Simulation summary

Ba2NdFeO6 (Fm-3m)
functional: r2SCAN+U with independent particles and r2SCAN+U's gap, where absorption reaches 1 per μm
remark: 0.34 eV above the gap
photon energy at which absorption reaches 1 per μm: 1.32 eV

cubic BN
functional: r2SCAN with independent particles and HSE06's gap, where absorption reaches 1 per μm
remark: by direct transitions alone, 4.84 eV above the indirect gap
photon energy at which absorption reaches 1 per μm: 10.65 eV

Ti2O3 (Pbcn)
functional: r2SCAN+U with independent particles and r2SCAN+U's gap, where absorption reaches 1 per μm
remark: by direct transitions alone, 0.06 eV above the indirect gap
photon energy at which absorption reaches 1 per μm: 1.27 eV

Zn3Ge2Te5 (R3m)
functional: r2SCAN with independent particles and HSE06's gap, where absorption reaches 1 per μm
remark: by direct transitions alone, 0.03 eV above the indirect gap
photon energy at which absorption reaches 1 per μm: 1.61 eV

W5Si3Te3Se7S6 (Pm), gap: HSE06, wavelength: 589, thickness: 500
functional: r2SCAN+rVV10 with independent particles and HSE06's gap, where absorption reaches 1 per μm
photon energy at which absorption reaches 1 per μm: 1.85 eV

TlI3 (P-3c1), gap: HSE06, wavelength: 589, thickness: 500
functional: r2SCAN with independent particles and HSE06's gap, where absorption reaches 1 per μm
remark: by direct transitions alone, 0.09 eV above the indirect gap
photon energy at which absorption reaches 1 per μm: 2.06 eV

Tl4BaTe7 (C2)
functional: an independent-particle absorption spectrum (r2SCAN+rVV10, shifted to HSE06's gap)
photon energy at which absorption reaches 1 per μm: 0.59 eV
long-wave birefringence by independent particles: 1.634
spread of the onset of absorption between polarisations: 0.19 eV
long-wave refractive index by independent particles: 4.68
electronic permittivity by independent particles: 21.95
limiting solar efficiency of a film 50 nm thick: 8.8 %

Cd3Ga2Si2As2P2S4 (P2), gap: HSE06, wavelength: 532, thickness: 500
functional: r2SCAN with independent particles and HSE06's gap, where absorption reaches 1 per μm
photon energy at which absorption reaches 1 per μm: 2.44 eV

MgH2Te2 (P-3m1)
functional: r2SCAN+rVV10 with independent particles and HSE06's gap, where absorption reaches 1 per μm
remark: by direct transitions alone, 0.20 eV above the indirect gap
photon energy at which absorption reaches 1 per μm: 3.11 eV

YTa2O5N (Pc), gap: HSE06, wavelength: 589, thickness: 500
functional: r2SCAN with independent particles and HSE06's gap, where absorption reaches 1 per μm
photon energy at which absorption reaches 1 per μm: 4.25 eV

perovskite SrHfS3 (Pnma), gap: HSE06, wavelength: 248, thickness: 500
functional: r2SCAN+rVV10 with independent particles and HSE06's gap, where absorption reaches 1 per μm
photon energy at which absorption reaches 1 per μm: 2.37 eV

CsB3Se5 (P2_1/c), gap: HSE06, wavelength: 589, thickness: 500
functional: r2SCAN with independent particles and HSE06's gap, where absorption reaches 1 per μm
remark: by direct transitions alone, 0.23 eV above the indirect gap
photon energy at which absorption reaches 1 per μm: 3.42 eV

MnPdO4 (P2/c), gap: HSE06, wavelength: 193, thickness: 500
functional: r2SCAN+U with independent particles and HSE06's gap, where absorption reaches 1 per μm
remark: by direct transitions alone, 0.18 eV above the indirect gap
photon energy at which absorption reaches 1 per μm: 1.95 eV

Bi2MoO6 (Pca21)
functional: r2SCAN with independent particles and HSE06's gap, where absorption reaches 1 per μm
remark: 0.33 eV above the gap
photon energy at which absorption reaches 1 per μm: 3.54 eV

LaSb3Te7Se2 (R3m)
functional: an independent-particle absorption spectrum (r2SCAN, shifted to HSE06's gap)
remark: by direct transitions alone, 0.12 eV above the indirect gap
photon energy at which absorption reaches 1 per μm: 0.57 eV

perovskite MnTiO3
functional: r2SCAN+U with independent particles and r2SCAN+U's gap, where absorption reaches 1 per μm
remark: by direct transitions alone, 0.12 eV above the indirect gap
photon energy at which absorption reaches 1 per μm: 2.14 eV